First-principles data

With GGA-PBEsol, we obtain for a P dopant on an O site (4-fold site) in fergusonite lutetium niobate (6.25% P) a theoretical energy separation between the highest filled and lowest empty states of 0.520 eV. With HSE, we obtain for a neutral vacancy on the Si sublattice (site 4 of 7) in orthorhombic Si₁₃C [Imm2, no. 44] (28-atom cell) (remark: doubtful: the moment doesn't fit the electron count, so bands are partly filled on this k-mesh) a theoretical energy separation between the highest filled and lowest empty states of 0.000 eV, a net spin magnetic moment per cell of 1.25 μ_B and a maximum atom-resolved spin moment of 0.196 μ_B. Calculations on the neutral Cu self-interstitial in orthorhombic CaScCuS₂Te [Cmcm, no. 63] (36-atom cell) with GGA-PBEsol yield a theoretical energy separation between the highest filled and lowest empty states of 0.000 eV. Calculations on a neutral vacancy on the Rh sublattice (site 2 of 2) in triclinic BaRh₂Si₉ [P-1, no. 2] (48-atom cell) with r²SCAN yield a theoretical energy separation between the highest filled and lowest empty states of 0.000 eV. Calculations on a neutral Sb-on-Al antisite defect (site 1 of 2) in orthorhombic In₂GaAl₃Sb₆ [Pmm2, no. 25] (48-atom cell) with PBEsol+D3(BJ) yield a theoretical energy separation between the highest filled and lowest empty states of 0.115 eV. Calculations on a neutral vacancy on the In sublattice (site 1 of 4) in triclinic In₄Ga₃PAs₆ [P1, no. 1] (28-atom cell) with BLYP yield a theoretical energy separation between the highest filled and lowest empty states of 0.000 eV. With BLYP, we obtain for a substitutional Li atom in diamond-cubic germanium [Fd-3m, no. 227] (1.85% Li) a theoretical energy separation between the highest filled and lowest empty states of 0.000 eV. Calculations on a neutral vacancy on the Sn sublattice (site 2 of 2) in orthorhombic ordered Sn₀.₂₅Si₀.₂₅Ge₀.₅ [C222, no. 21] (24-atom cell) with SCAN+rVV10 yield a theoretical energy separation between the highest filled and lowest empty states of 0.000 eV.